HgSnS (P3m1, no. 156); r2SCAN+rVV10 and r2SCAN; largest longitudinal piezoelectric stress constant: 0.63 C/m²; largest longitudinal piezoelectric charge coefficient: 62.5 pC/N; magnitude of d_h: 25.5 pC/N; maximum longitudinal piezoelectric voltage coefficient: 458 mV m/N; maximum k_t²: 18.1 %; maximum thickness-shear electromechanical coupling coefficient k²: 20.1 %
Sr₂RuH₆ (Fm3̄m, no. 225); r2SCAN meta-GGA; average Sr vibrational frequency ω_av: 123 cm^-1; average Ru vibrational frequency ω_av: 181 cm^-1; average H vibrational frequency ω_av: 1046 cm^-1